Computed values

DFT-PBEsol run on Hf4Fe4Cu2Rh2AlIn3 (Fmm2, orthorhombic), +0.5% biaxial strain in the (001) plane finished: density of states within about 0.4 eV of the Fermi level = 0.649 states/eV per atom, largest spin moment on one atom = 1.083 μB, energy relative to the unstrained cell = 0.480 meV/atom, mean in-plane stress, positive in tension = 1.095 GPa
DFT (LDA) run on C20H12N4NiS8 (P-1, triclinic), at 4 GPa finished: density of states within about 0.4 eV of the Fermi level = 0.103 states/eV per atom, largest spin moment on one atom = 0.000 μB
BEEF-vdW run on TaWV2S8 (Pmm2, orthorhombic), spins alternating (010) planes finished: density of states within about 0.4 eV of the Fermi level = 0.435 states/eV per atom, spin polarisation near the Fermi level = -10.74 %, largest spin moment on one atom = 1.104 μB
DFT-HSE06 run on Pt2Al (Pnma, orthorhombic), +1.5% biaxial strain in the (100) plane finished: density of states within about 0.4 eV of the Fermi level = 0.268 states/eV per atom